Computed values

Calculations on W on Hf's site next to a vacancy of O in monoclinic HfO2 (P21/c) (charge +1, spin 1/2, on the O site with 4 Hf at a mean 2.20 Å, about C1 symmetry, nucleus: Hf with 7 O at 2.04 to 2.23 Å, 3.38 Å from the atom with the most spin) with r2SCAN on HSE06 geometries (remark: hardly checked against measurements for such a metal; the isotropic part lacks core polarization) yield an isotropic ¹⁷⁷Hf hyperfine coupling a of 23.3 MHz and an axial ¹⁷⁷Hf hyperfine coupling b (A∥ = a + 2b) of 0.51 MHz. Calculations on the magnesium-tantalum pair (Mg_Hf–Ta_Hf) in hafnium zirconium oxide (HfZrO₄) (No. 7) (polar orthorhombic phase, Hf and Zr in alternate (001) planes, charge 0, spin 1/2, about C1 symmetry, nucleus: Hf with 7 O at 2.02 to 2.27 Å, 2.27 Å from the atom with the most spin) with hybrid DFT (HSE06) (remark: the isotropic part lacks core polarization) yield an isotropic ¹⁷⁷Hf hyperfine coupling a of -15.2 MHz and an axial ¹⁷⁷Hf hyperfine coupling b (A∥ = a + 2b) of -0.81 MHz. Calculations on the hafnium-niobium pair (Hf_Zr–Nb_Zr) in monoclinic ZrO₂ (No. 14) (charge -1, spin 1, about C1 symmetry, nucleus: Hf with 7 O at 2.06 to 2.25 Å, part of the defect, 4.06 Å from the atom with the most spin) with PBEsol on HSE06 geometries (remark: hardly checked against measurements for such a metal; the isotropic part lacks core polarization) yield an isotropic ¹⁷⁷Hf hyperfine coupling a of 2.90 MHz and an axial ¹⁷⁷Hf hyperfine coupling b (A∥ = a + 2b) of 0.34 MHz.